Cu(111) with an adatom, reaction Cu* + HCl(g) + NH3(g) → CuCl(NH3)(g) + 0.5 H2(g) at the added Cu atom (originally bonded to 3 Cu), 1.37 nm² cell by rev-vdW-DF2//r2SCAN+rVV10 (remark: not checked against measurements) -> overall reaction energy per atom removed -0.66 eV
a-HfO₂ surface, F surface density 6.7 nm⁻², reaction Hf* + 4 F* + 4 SiI4(g) → Hf vacancy + HfI4(g) + 4 SiFI3(g) at a top Hf atom (originally bonded to 5 F and 1 O), simulation cell with a 1.19 nm² cross-section parallel to the surface by RPBE//r2SCAN+rVV10 (remark: r2SCAN+rVV10 missed its lab check on which materials etch; one patch of a glass that a learned potential made; the surface is metastable, as it has a lower form) -> overall reaction energy per atom removed 1.07 eV
(100) surface of LiF, reaction Li* + F* + NMe3(g) → Li vacancy + LiF(NMe3)(g) at a top Li atom (originally bonded to 5 F), simulation cell with a 1.18 nm² cross-section parallel to the surface by rev-vdW-DF2//r2SCAN+rVV10 (remark: not checked against measurements) -> overall reaction energy per atom removed 2.97 eV
fluorinated monoclinic HfO2(-111), with 18.3 F per nm², reaction Hf* + 4 F* + 4 SiBr4(g) → Hf vacancy + HfBr4(g) + 4 SiFBr3(g) at a top Hf atom (originally bonded to already come out onto the surface, 6.3 Å from its site, and has 6 F), in a rebuilt form of the surface, 1.31 nm² cell by ωB97M-V//r2SCAN+rVV10 (remark: r2SCAN+rVV10 missed its lab check on which materials etch; the surface has many rebuilt forms, and lower ones may exist; the surface is metastable, as it has a lower form) -> overall reaction energy per atom removed 1.58 eV
fluorinated β-Ga₂O₃(010), θ(F) = 11.6 nm⁻², reaction Ga* + 3 F* + 2 Zn(C2H5)2(g) → Ga vacancy + GaF(C2H5)2(g) + 2 ZnF(C2H5)(g) at a top Ga atom (originally bonded to 3 F and 2 O), simulation cell with a 1.37 nm² cross-section parallel to the surface by r2SCAN+rVV10 (remark: this method missed its lab check on which materials etch; the surface is metastable, as it has a lower form) -> overall reaction energy per atom removed 4.09 eV
bulk LaF3 (space group P-3c1), etch reaction LaF3(s) + 2 CH4(g) → LaF(CH3)2(g) + 2 HF(g) by r2SCAN+rVV10 -> overall reaction energy per atom removed 10.31 eV
amorphous ZrF4, reaction Zr* + 4 F* + 2 Hhfac(g) → Zr vacancy + ZrF2(hfac)2(g) + 2 HF(g) at a top Zr atom (originally bonded to 6 F), 1.39 nm² cell by HSE06-D3(BJ)//r2SCAN+rVV10 (remark: r2SCAN+rVV10 missed its lab check on which materials etch; one site of one small amorphous model) -> overall reaction energy per atom removed 2.38 eV
periodic bulk crystal of YF₃ (space group Pnma), etch reaction YF3(s) + 3 HCl(g) → YCl3(g) + 3 HF(g) by ωB97M-V//r2SCAN+rVV10 (remark: only r2SCAN+rVV10 has a lab check's verdict) -> overall reaction energy per atom removed 4.93 eV
(110) surface of ZnF₂, reaction Zn* + 2 F* + 2 HBr(g) → Zn vacancy + ZnBr2(g) + 2 HF(g) at a top Zn atom (originally bonded to 5 F), simulation cell with a 1.65 nm² cross-section parallel to the surface by r2SCAN+rVV10 (remark: this method missed its lab check on which materials etch) -> overall reaction energy per atom removed 2.38 eV
(01-12) face of α-AlF₃ after addition of one AlF₃ formula unit, reaction Al* + 3 F* + 3 HCl(g) → AlCl3(g) + 3 HF(g) at the added Al atom (originally bonded to 5 F), simulation cell with a 1.92 nm² cross-section parallel to the surface by ωB97M-V//r2SCAN+rVV10 (remark: r2SCAN+rVV10 missed its lab check on which materials etch) -> overall reaction energy per atom removed 3.97 eV
fluorinated alpha-Al₂O₃(0001), 15.3 F/nm², reaction Al* + 3 F* + 3 CH4(g) → Al vacancy + Al(CH3)3(g) + 3 HF(g) at a top Al atom (originally bonded to 3 O and 3 F), simulation cell with a 1.37 nm² cross-section parallel to the surface by RPBE//r2SCAN+rVV10 (remark: r2SCAN+rVV10 missed its lab check on which materials etch) -> overall reaction energy per atom removed 8.05 eV
amorphous AlOF, reaction Al* + 3 F* + HBr(g) → Al vacancy + AlF2Br(g) + HF(g) at a top Al atom (originally bonded to 4 F and 2 O), in a rebuilt form of the surface, 1.39 nm² cell by r2SCAN+rVV10 (remark: this method missed its lab check on which materials etch; one site of one small amorphous model) -> overall reaction energy per atom removed 5.80 eV
fluorinated wurtzite ZnO(10-10), with 11.9 F per nm², reaction Zn* + 2 F* + CH4(g) → Zn vacancy + ZnF(CH3)(g) + HF(g) at a top Zn atom (originally bonded to 4 F and 1 O), 1.34 nm² cell by rev-vdW-DF2//r2SCAN+rVV10 (remark: r2SCAN+rVV10 missed its lab check on which materials etch; the surface is metastable, as it has a lower form) -> overall reaction energy per atom removed 2.76 eV
periodic bulk crystal of MgCl₂ (space group R-3m), etch reaction MgCl2(s) + CO(g) → MgCl2(CO)(g) by ωB97M-V//r2SCAN+rVV10 (remark: only r2SCAN+rVV10 has a lab check's verdict) -> overall reaction energy per atom removed 2.31 eV
bulk BaF2 (space group Fm-3m), etch reaction BaF2(s) + CH4(g) → BaF(CH3)(g) + HF(g) by rev-vdW-DF2//r2SCAN+rVV10 (remark: only r2SCAN+rVV10 has a lab check's verdict) -> overall reaction energy per atom removed 6.53 eV
CoCl₂(10-14) with a single extra CoCl₂ formula unit, reaction Co* + 2 Cl* + Hacac(g) → CoCl(acac)(g) + HCl(g) at the added Co atom (originally bonded to 4 Cl), simulation cell with a 1.49 nm² cross-section parallel to the surface by rev-vdW-DF2//r2SCAN+rVV10 (remark: r2SCAN+rVV10 missed its lab check on which materials etch) -> overall reaction energy per atom removed 0.96 eV